Computed values

Within PBEsol, cementite-type Pd3P (-0.8% axial strain in the [010] direction) is found to have a density of states within about 0.4 eV of the Fermi level of 0.382 states/eV per atom, an energy relative to the unstrained cell of 0.471 meV/atom and a uniaxial stress, positive in tension of -1.024 GPa.
Within MACE-MPA-0 (machine-learned potential), Nb3WO8 (niobium tungsten oxide) (space group P2/m, No. 10) (under 10 GPa pressure) (remark: doubtful: it relaxed to a cell whose proportions differ from the given one's by over 8%) is found to have a volume of 11.7 Å³/atom.
SrZnF4 (strontium zinc fluoride) (space group Cmc21, No. 36) was studied in r²SCAN, where its calculated band gap equals 5.14 eV.
VPt2Si3 (space group Pmc21) was studied in PET-OMAD-S (machine-learned potential), where its bulk modulus equals 185 GPa.